Calculated properties

1. Rb2CdFCl3 [Immm], (010) surface, 12.9 Å film: GGA-PBEsol theoretical direct band gap 3.438 eV